Compound  Case  Method  Remark  Result
reaction Ru(PhEt)(chd)* → Ru(cyclo[CH2CHCHCHCHCH])(PhEt)* + H* on Ru(0001) precovered with 5.0 O per nm²  1.59 nm² cell, PhEt: ethylbenzene, chd: 1,3-cyclohexadiene  harmonic transition-state theory on r2SCAN+rVV10//rev-vdW-DF2  the same calculation in rev-vdW-DF2 missed its lab check on clean surfaces' barriers; may be too fast, as any rise to the separated fragments isn't counted  log10 of the forward rate constant in s⁻¹ at 200 °C -2.4; log10 of the forward rate constant in s⁻¹ at 300 °C 0.3; log10 of the forward rate constant in s⁻¹ at 400 °C 2.2
HF* → F* + H* on C-precovered Mo(110) (11.6 C/nm²)  1.12 nm² cell  harmonic transition-state theory on rev-vdW-DF2  this method missed its lab check on clean surfaces' barriers; the surface itself rearranges; the layer rearranges into a lower form than its reference; an adsorbed state may be short-lived; the layer has a lower arrangement that the search missed; counts from the reactant's rearranged layer; the search may have missed a lower arrangement of the layer; may include a further rebuilding of the surface  log10 of the forward rate constant in s⁻¹ at 200 °C 9.2; log10 of the forward rate constant in s⁻¹ at 300 °C 9.8; log10 of the forward rate constant in s⁻¹ at 400 °C 10.3
the reaction IrI3* → IrI2* + I* on Si-terminated IrSi(011) (axes b < a < c)  -  harmonic transition-state theory on RPBE//rev-vdW-DF2  -  log10 of the forward rate constant in s⁻¹ at 200 °C 9.5; log10 of the forward rate constant in s⁻¹ at 300 °C 10.0; log10 of the forward rate constant in s⁻¹ at 400 °C 10.3; common logarithm of the rate constant of the back reaction in s⁻¹ per site, at 300 °C and unit coverages 5.2
N–O bond scission of NO* to N* + O* over the Al/Co termination of CoAl(110)  -  harmonic transition-state theory on optB88-vdW//rev-vdW-DF2  the same calculation in rev-vdW-DF2 missed its lab check on barriers  log10 of the forward rate constant in s⁻¹ at 200 °C 10.3; log10 of the forward rate constant in s⁻¹ at 300 °C 10.7; log10 of the forward rate constant in s⁻¹ at 400 °C 11.0; common logarithm of the rate constant of the back reaction in s⁻¹ per site, at 300 °C and unit coverages -9.5
step RhCl(CO)2* + Si* → Rh(CO)2* + SiCl* on Rh(111) with a preadsorbed Si coverage of 9.9 nm⁻²  1.01 nm² cell  harmonic transition-state theory on r2SCAN+rVV10//rev-vdW-DF2  the same calculation in rev-vdW-DF2 missed its lab check on clean surfaces' barriers; a pose with a barely broken bond is lower; an adsorbed state may be short-lived; it may split as it lands; the surface itself rearranges; the path may rise further; only an estimate, as no saddle converged; the slab's lower magnetic state isn't used; may be too fast, as any rise to the separated fragments isn't counted  log10(k_f/s⁻¹) at 200 °C, per site at unit coverages 11.3; log10(k_f/s⁻¹) at 300 °C, per site at unit coverages 11.8; log10(k_f/s⁻¹) at 400 °C, per site at unit coverages 12.2
the reaction SiClCH2CHCH2* → SiCH2CHCH2* + Cl* on Si-terminated CoSi2(111)  -  harmonic transition-state theory on r2SCAN+rVV10//rev-vdW-DF2  the same calculation in rev-vdW-DF2 missed its lab check on barriers; the saddle has no imaginary mode on a rigid slab  log10 of the forward rate constant in s⁻¹ at 200 °C 1.3; log10 of the forward rate constant in s⁻¹ at 300 °C 3.4; log10 of the forward rate constant in s⁻¹ at 400 °C 4.9; common logarithm of the rate constant of the back reaction in s⁻¹ per site, at 300 °C and unit coverages 3.1
the reaction CCHCHCHCC* → CCHCHCHC* + C* on Ir(111)  -  harmonic transition-state theory on RPBE//rev-vdW-DF2  -  log10 of the forward rate constant in s⁻¹ at 200 °C 2.5; log10 of the forward rate constant in s⁻¹ at 300 °C 4.4; log10 of the forward rate constant in s⁻¹ at 400 °C 5.7; common logarithm of the rate constant of the back reaction in s⁻¹ per site, at 300 °C and unit coverages 1.8
CNH2* dissociation into NH2* and C* on the N/Ti-terminated TiN(100) surface  -  harmonic transition-state theory on r2SCAN+rVV10//rev-vdW-DF2  the same calculation in rev-vdW-DF2 missed its lab check on barriers  log10 of the forward rate constant in s⁻¹ at 200 °C 8.2; log10 of the forward rate constant in s⁻¹ at 300 °C 9.2; log10 of the forward rate constant in s⁻¹ at 400 °C 9.9; common logarithm of the rate constant of the back reaction in s⁻¹ per site, at 300 °C and unit coverages 5.4
the reaction CH3C(C)CH2* → CH3C(C)CH* + H* on Ni(111)  -  harmonic transition-state theory on rev-vdW-DF2  this method missed its lab check on barriers  log10 of the forward rate constant in s⁻¹ at 200 °C 9.0; log10 of the forward rate constant in s⁻¹ at 300 °C 9.7; log10 of the forward rate constant in s⁻¹ at 400 °C 10.3; common logarithm of the rate constant of the back reaction in s⁻¹ per site, at 300 °C and unit coverages 8.0
elementary step NH2NH* + * → NHNH* + H* on W(110)  -  harmonic transition-state theory on RPBE//rev-vdW-DF2  -  log10 of the forward rate constant in s⁻¹ at 200 °C 4.2; log10 of the forward rate constant in s⁻¹ at 300 °C 5.9; log10 of the forward rate constant in s⁻¹ at 400 °C 7.0; common logarithm of the rate constant of the back reaction in s⁻¹ per site, at 300 °C and unit coverages -2.0
the reaction SiCl3F* → SiCl3* + F* on Si-terminated hexagonal MoSi2(10-11)  -  harmonic transition-state theory on rev-vdW-DF2  this method missed its lab check on barriers  log10 of the forward rate constant in s⁻¹ at 200 °C 1.5; log10 of the forward rate constant in s⁻¹ at 300 °C 3.3; log10 of the forward rate constant in s⁻¹ at 400 °C 4.6; common logarithm of the rate constant of the back reaction in s⁻¹ per site, at 300 °C and unit coverages 1.4; log10 of the reactive sticking coefficient at 300 °C -9.6
the reaction HI* → H* + I* on Si-terminated Mo3Si(110)  -  harmonic transition-state theory on rev-vdW-DF2  this method missed its lab check on barriers  log10 of the forward rate constant in s⁻¹ at 200 °C 12.2; log10 of the forward rate constant in s⁻¹ at 300 °C 12.3; log10 of the forward rate constant in s⁻¹ at 400 °C 12.4; common logarithm of the rate constant of the back reaction in s⁻¹ per site, at 300 °C and unit coverages 4.5; log10 of the reactive sticking coefficient at 300 °C 0.0
CH3CNC(CH3)NC(CH2)CH2_ad → CH2C(CH2)NC(CH3)NCCH2_ad + H_ad on δ-Ni2Si (100) (Ni-terminated, axes b < a < c)  -  harmonic transition-state theory on rev-vdW-DF2  this method missed its lab check on barriers  log10 of the forward rate constant in s⁻¹ at 200 °C 6.2; log10 of the forward rate constant in s⁻¹ at 300 °C 7.2; log10 of the forward rate constant in s⁻¹ at 400 °C 7.9; common logarithm of the rate constant of the back reaction in s⁻¹ per site, at 300 °C and unit coverages 7.7
Al(CH3)BrCl* → Al(CH3)Cl* + Br* on Al/Sc-terminated Al3Sc(111)  -  harmonic transition-state theory on optB88-vdW//rev-vdW-DF2  the same calculation in rev-vdW-DF2 missed its lab check on barriers  log10 of the forward rate constant in s⁻¹ at 200 °C 11.4; log10 of the forward rate constant in s⁻¹ at 300 °C 11.6; log10 of the forward rate constant in s⁻¹ at 400 °C 11.6; common logarithm of the rate constant of the back reaction in s⁻¹ per site, at 300 °C and unit coverages 9.8; log10 of the reactive sticking coefficient at 300 °C 0.0
formation of Al(N(CH3)2)* and acac* from Al(N(CH3)2)(acac)* on the Al/Ir-terminated (110) facet of IrAl  acac: acetylacetonate  harmonic transition-state theory on optB88-vdW//rev-vdW-DF2  the same calculation in rev-vdW-DF2 missed its lab check on barriers; the saddle has no imaginary mode on a rigid slab; the surface itself rearranges; a much lower path may exist; DFT didn't follow the whole path  log10 of the forward rate constant in s⁻¹ at 200 °C -5.8; log10 of the forward rate constant in s⁻¹ at 300 °C -2.7; log10 of the forward rate constant in s⁻¹ at 400 °C -0.6; common logarithm of the rate constant of the back reaction in s⁻¹ per site, at 300 °C and unit coverages 8.5
the reaction SiClI2* → SiI2* + Cl* on Si-terminated C54-TiSi2(111)  -  harmonic transition-state theory on RPBE//rev-vdW-DF2  -  log10 of the forward rate constant in s⁻¹ at 200 °C 10.5; log10 of the forward rate constant in s⁻¹ at 300 °C 10.8; log10 of the forward rate constant in s⁻¹ at 400 °C 11.1; common logarithm of the rate constant of the back reaction in s⁻¹ per site, at 300 °C and unit coverages 11.1
the reaction CH3C(CH2)OH* → CH3C(CH)OH* + H* on Al-terminated RuAl(100)  -  harmonic transition-state theory on r2SCAN+rVV10//rev-vdW-DF2  the same calculation in rev-vdW-DF2 missed its lab check on barriers  log10 of the forward rate constant in s⁻¹ at 200 °C -2.2; log10 of the forward rate constant in s⁻¹ at 300 °C 0.7; log10 of the forward rate constant in s⁻¹ at 400 °C 2.7; common logarithm of the rate constant of the back reaction in s⁻¹ per site, at 300 °C and unit coverages 2.5; log10 of the reactive sticking coefficient at 300 °C -6.3
P(CH3)3* dissociation into P(CH3)2* and CH3* on Cu(111)  -  harmonic transition-state theory on rev-vdW-DF2  this method missed its lab check on barriers  log10 of the forward rate constant in s⁻¹ at 200 °C -4.4; log10 of the forward rate constant in s⁻¹ at 300 °C -1.4; log10 of the forward rate constant in s⁻¹ at 400 °C 0.7; common logarithm of the rate constant of the back reaction in s⁻¹ per site, at 300 °C and unit coverages 5.0; log10 of the reactive sticking coefficient at 300 °C -5.6
surface reaction Zn(C2H5)(ads) + H(ads) → Zn(ads) + C2H6(ads) on Co(0001)  -  harmonic transition-state theory on optB88-vdW//rev-vdW-DF2  the same calculation in rev-vdW-DF2 missed its lab check on barriers  log10(k_f/s⁻¹) at 200 °C, per site at unit coverages -3.0; log10(k_f/s⁻¹) at 300 °C, per site at unit coverages -0.2; log10(k_f/s⁻¹) at 400 °C, per site at unit coverages 1.8; common logarithm of the rate constant of the back reaction in s⁻¹ per site, at 300 °C and unit coverages -1.4
the reaction Ti(CH3CH(CH2)CH3)(CH3)Cl2* + H* → Ti(CH3)Cl2* + CH3CH(CH3)CH3* on Al-terminated Al3Ti(110)  -  harmonic transition-state theory on RPBE//rev-vdW-DF2  -  log10(k_f/s⁻¹) at 200 °C, per site at unit coverages 6.9; log10(k_f/s⁻¹) at 300 °C, per site at unit coverages 8.1; log10(k_f/s⁻¹) at 400 °C, per site at unit coverages 8.9; common logarithm of the rate constant of the back reaction in s⁻¹ per site, at 300 °C and unit coverages -1.1
CHCHN(ads) → C2H2(ads) + N(ads) on Si-terminated NiSi2(111)  -  harmonic transition-state theory on r2SCAN+rVV10//rev-vdW-DF2  the same calculation in rev-vdW-DF2 missed its lab check on barriers; the surface itself rearranges  log10 of the forward rate constant in s⁻¹ at 200 °C -9.6; log10 of the forward rate constant in s⁻¹ at 300 °C -5.6; log10 of the forward rate constant in s⁻¹ at 400 °C -2.9; common logarithm of the rate constant of the back reaction in s⁻¹ per site, at 300 °C and unit coverages 6.1